TASK on r²SCAN+rVV10 geometries predicts that a ferroelectric Pca2_1 ZrO2(001) film sandwiched between Mo(110) electrodes under short-circuit conditions (t = 8 cation planes, Mo (bcc) strained to film, abrupt, single-domain, P relative to Fm-3m fluorite) (remark: not checked against measurements) has an internal electric field along the film normal (positive along the polarization) of -0.1 MV/cm.
PBEsol on r²SCAN+rVV10 geometries gives a wurtzite Al0.67Sc0.33N(0001) thin-film capacitor with its top and bottom Mo(110) electrodes shorted together (8 cation planes thick, ordered alloy with zigzag chains of the rarer cation, bcc Mo strained to fit the film, abrupt single-domain model, with Al in place of the metal of the electrode's first plane at its top interface, polarized toward the top interface) (remark: not checked against measurements; an electrode reconstructed) an internal electric field along the film normal (positive along the polarization) of 1.5 MV/cm.